First-principles data

Compound	System	Functional	Remark	¹⁷O quadrupole coupling C_Q (eQV_zz/h) [MHz]
a-InGaZnO (In:Ga:Zn = 3:2:1)	O atom (bonded to 1 In and 2 Ga; 3.83 Å from the defect) (the higher in coupling of 2 such) at an O vacancy holding one H (charge +1; as H on metal; the missing O was bonded to 1 In, 1 Ga and 1 Zn; nearest metals Ga at 1.8 Å, In at 2.1 Å, Zn at 2.3 Å, Ga at 3.1 Å and In at 3.7 Å)	LAK on r2SCAN geometries	such values missed their lab check; a learned potential made the glass	5.35
amorphous In-Ga-Zn oxide (In:Ga:Zn = 1:4:1)	O atom (bonded to 1 In, 1 Ga and 1 Zn; 3.79 Å from the defect) at an O vacancy (charge +2; the missing O was bonded to 2 Ga and 1 Zn; nearest metals Ga at 1.9 Å, Zn at 2.1 Å, Ga at 2.6 Å, Ga at 3.4 Å and Ga at 3.4 Å)	LAK on r2SCAN geometries	such values missed their lab check; a learned potential made the glass; includes a lasting rearrangement of the glass; the sign means little, as η is near 1	-4.96